Simulation summary

crystal & symmetry & system & theory & remark & surface energy [J/m2] \\
\hline
(101)-oriented Ga2TiZn surface & P4/mmm, #123 & - & DFT (r2SCAN) & - & 1.5 \\
YRh2 & P63/mmc & (11-20) surface & DFT (r2SCAN) & - & 1.9 \\
(10-14)-oriented ordered Mg0.5Zn0.5SiO3 surface & R3, #146 & - & DFT (r2SCAN) & - & 1.1 \\
(010)-oriented Pb3Pd5 surface & P2/c, #13 & - & DFT (r2SCAN) & - & 0.8 \\
(116)-oriented BaCaCsH3S surface & I4mm, #107 & - & DFT (r2SCAN) & - & 0.4 \\
(100)-oriented HgSc2Se4 surface & Fd-3m, #227 & - & DFT (r2SCAN) & - & 0.5 \\
(112)-oriented As7Te2Zn12 surface & C2/m, #12 & - & DFT (PBEsol) & - & 0.4 \\
(311)-oriented ordered Sn0.0625Ge0.5625Si0.375 surface & F-43m, #216 & - & DFT (r2SCAN) & may be polar & 1.1 \\
(10-10)-oriented Ba3KMn6O18Sr2 surface & P6_3/mcm, #193 & - & DFT (r2SCAN) & - & 0.9 \\
(01-12)-oriented As2CdSn2 surface & R-3m, #166 & - & r2SCAN+rVV10 & - & 0.6 \\
Hf2Ta4Rh7GeSb5Te & P1 & (100) surface & DFT (r2SCAN) & - & 1.6 \\
(021)-oriented silver tantalate surface & Pnma, #62 & - & DFT (r2SCAN) & perhaps lowered by a distortion & 0.9 \\
(112)-oriented CuLiS4SiZn surface & I-4, #82 & - & DFT (r2SCAN) & - & 0.6 \\
Na7Li & P4/nmm & (001) surface & DFT (r2SCAN) & - & 0.2 \\
(21-30)-oriented Hf5Pd3 surface & P6_3/mcm, #193 & - & DFT (r2SCAN) & - & 1.9 \\
(121)-oriented B4Cr5 surface & Immm, #71 & - & DFT (r2SCAN) & - & 2.7 \\
(001)-oriented Cs6Pd23RhTe12 surface & Immm, #71 & - & RPBE & perhaps lowered by a distortion & 0.3 \\
(110)-oriented ordered Ga2Sn0.5Ge0.5S surface & I-4, #82 & - & DFT (r2SCAN) & - & 0.6 \\
(112)-oriented FeGe3Ru surface & P-4c2, #116 & - & DFT (r2SCAN) & - & 1.4 \\
(001)-oriented O4S5ThY2Zn4 surface & P-4m2, #115 & - & DFT (r2SCAN) & may be polar & 2.4 \\
(110)-oriented FePd6 surface & C2/m, #12 & - & DFT (r2SCAN) & - & 1.9 \\
Y2Ni2O7 & Fd-3m & (110) surface, no spin & r2SCAN+U & may be polar & 1.5 \\
(113)-oriented CuNb2Ni5 surface & P4/mmm, #123 & no spin & DFT (r2SCAN) & - & 2.5 \\
(1-10)-oriented CoFeGeSiTaW surface & P1, #1 & no spin & DFT (r2SCAN) & - & 2.7 \\